Formula; Symmetry; Theory; Remark; Result
BaLaNS; Pca2₁, orthorhombic; HSE; -; calculated band gap 2.2 eV
CaFO; C2/m, monoclinic; LAK; -; ΔH_f -3.3 eV atom⁻¹
C₄HfSi₂Zr; P3m1, trigonal; r²SCAN; -; cell volume per atom 13 Å3/atom
Al₈As₄Bi₆GaIn; Pm, monoclinic; GGA-PBEsol; without LO-TO splitting; highest-frequency Γ mode without LO–TO splitting 344 cm⁻¹